Within DFT-r2SCAN, monoclinic MgCd3ZnS3Se2 [Cm] (Cm atomic arrangement with 42% mixed pairs) is found to have an E − E(Cm order, 37% unlike pairs) of -11.00 meV atom⁻¹.